DFT results

Calculations on tricarbonyl(trimethylenemethane)ruthenium adsorbed on a full inhibitor layer of benzotriazole (bound by benzotriazole + NH2* → C6H4N3* + NH3; 3.4 per nm²), less one molecule per cell, on amorphous Si₃N₄ with 4.3×10¹⁴ cm⁻² NH₂ and 4.3×10¹⁴ cm⁻² NH (1.16 nm² cell) with transition-state theory on optB88-vdW//r²SCAN+rVV10 (remark: not checked against measurements; one patch of a glass that a learned potential made; the slab has a lower form; with estimated vibrations) yield a Arrhenius activation energy of molecular desorption (250 °C) of 0.82 eV, a log10 of the rate constant of molecular desorption in s⁻¹ (150 °C) of 7.7, a log10 of the rate constant of molecular desorption in s⁻¹ (250 °C) of 9.6 and a log10 of the rate constant of molecular desorption in s⁻¹ (350 °C) of 10.9. With transition-state theory on optB88-vdW//r²SCAN+rVV10, we obtain for trichloro(cyclopentadienyl)hafnium adsorbed on bare Ru(0001) (1.01 nm² cell) (remark: not checked against measurements; the adsorbed molecule has a nearly broken bond) a Arrhenius activation energy of molecular desorption (250 °C) of 2.86 eV, a log10 of the rate constant of molecular desorption in s⁻¹ (150 °C) of -15.3, a log10 of the rate constant of molecular desorption in s⁻¹ (250 °C) of -8.7, a log10 of the rate constant of molecular desorption in s⁻¹ (350 °C) of -4.3 and a log10 of the rate constant of molecular desorption in s⁻¹ (450 °C) of -1.2. With transition-state theory on ωB97M-V//r²SCAN+rVV10, we obtain for tetrakis(dimethylamido)titanium adsorbed on a full inhibitor layer of bis(dimethylamino)dimethylsilane (bound by SiMe2(NMe2)2 + H* → SiC4H12N* + C2H7N; 2.1 per nm²), less one molecule per cell, on a-SiO₂ (4.1 OH/nm²) (1.45 nm² cell) (remark: not checked against measurements; one patch of a glass that a learned potential made; the reference layer relaxed to a lower form; the slab has a lower form; with estimated vibrations) a Arrhenius activation energy of molecular desorption (250 °C) of 0.73 eV, a log10 of the rate constant of molecular desorption in s⁻¹ (150 °C) of 10.1, a log10 of the rate constant of molecular desorption in s⁻¹ (250 °C) of 11.8 and a log10 of the rate constant of molecular desorption in s⁻¹ (350 °C) of 12.9. Calculations on tetrakis(tert-butoxo)hafnium adsorbed on a full inhibitor layer of pyridine (bound by pyridine → C5H4N* + ½ H2; 4.7 per nm²), less one molecule per cell, on W(110) (clean surface) (1.48 nm² cell) with transition-state theory on optB88-vdW//r²SCAN+rVV10 (remark: not checked against measurements; with estimated vibrations) yield a Arrhenius activation energy of molecular desorption (250 °C) of 1.25 eV, a log10 of the rate constant of molecular desorption in s⁻¹ (150 °C) of 5.9, a log10 of the rate constant of molecular desorption in s⁻¹ (250 °C) of 8.8 and a log10 of the rate constant of molecular desorption in s⁻¹ (350 °C) of 10.7.